[PBEsol+D3(BJ)] Zn5CdSe4Te2 [Cm, monoclinic]: calculated widest gap in the density of states around E_F = 0.691 eV, calculated HOMO-LUMO gap = 0.691 eV